Sn3C5 (No. 215)
functional: PBE+D3(BJ)
remark: doubtful: it includes the strain energy of another functional's geometry
heat of formation: 1.12 eV atom⁻¹

rock-salt GaN (Fm-3m)
functional: PBE
compression modulus: 208 GPa
lab value: bulk modulus 208 GPa (rock salt, high-pressure phase, bulk sample, high-pressure X-ray diffraction)

Au2V3S6Te (P-62m), on the lattice of Ag2V3S6Te
functional: PBEsol
remark: doubtful: the average over energy may be far from the value at the Fermi level itself, and can even change the other way
density of states N(E) averaged over approximately EF ± 0.4 eV: 0.415 states/eV per atom

ordered Cd0.25Hg0.25Zn0.5S (No. 8), -2% biaxial strain parallel to (100)
functional: AM05
reciprocal of the direction-averaged inverse hole effective mass: 0.315 m_0
energy relative to the unstrained structure: 5.912 meV per atom
mean in-plane normal stress in the tension-positive convention: -2.151 GPa

MoTi (No. 65)
functional: LDA
volume per atom: 15.1 Å3/atom

Mn4AgO8 (No. 166)
functional: PBEsol
mass density: 4.803 g cm⁻³
mean nearest-neighbour distance: 1.947 Å
a-axis lattice constant: 5.660 Å
c-axis lattice parameter: 17.03 Å
average distance from the Ag site to its 6 nearest neighbors: 2.454 Å

BiCaBa (No. 139)
functional: PBEsol
mass density: 5.931 g cm⁻³
mean nearest-neighbour distance: 3.262 Å
a-axis lattice constant: 4.892 Å
c-axis lattice parameter: 18.08 Å
average distance from the Ba site to its 8 nearest neighbors: 3.512 Å

MoHf3Si4 (No. 6)
functional: PBEsol
total magnetic moment per atom: 0.06 μB per atom

In4AlP4As (Imm2)
functional: LDA
reciprocal of the direction-averaged inverse hole effective mass: 0.139 m_0
shear modulus (VRH average): 34.91 GPa
E_VRH: 90.09 GPa
ν (Hill average): 0.290
Vickers hardness (empirical model): 5.271 GPa

SrCaHf2O6 (Fm-3m)
functional: r2SCAN
CBM effective mass: 0.50 m_0

SnSi2Ge3 (I-4m2)
functional: revPBE
heat of formation: 0.08 eV atom⁻¹

ZnY2O4 (No. 160)
functional: MACE-MPA-0 (machine-learned potential)
heat of formation: -2.95 eV atom⁻¹